Calculated properties

Formula  Symmetry  Method  Result
triclinic NbCrF6  P-1  r²SCAN+U  average phonon frequency of the Cr atoms 236 cm⁻¹; average phonon frequency of the Nb atoms 244 cm⁻¹; average phonon frequency of the F atoms 282 cm⁻¹
tetragonal RhCoNiO4  P4_122  r²SCAN+U  average phonon frequency of the Ni atoms 239 cm⁻¹; average phonon frequency of the Co atoms 212 cm⁻¹; average phonon frequency of the Rh atoms 257 cm⁻¹; average phonon frequency of the O atoms 441 cm⁻¹
triclinic SnAgF6  P-1  DFT (r2SCAN)  average phonon frequency of the Ag atoms 147 cm⁻¹; average phonon frequency of the Sn atoms 212 cm⁻¹; average phonon frequency of the F atoms 289 cm⁻¹
monoclinic Ga2CaBa2As4  C2/m  r²SCAN+rVV10  average phonon frequency of the Ba atoms 79 cm⁻¹; average phonon frequency of the Ca atoms 176 cm⁻¹; average phonon frequency of the Ga atoms 151 cm⁻¹; average phonon frequency of the As atoms 142 cm⁻¹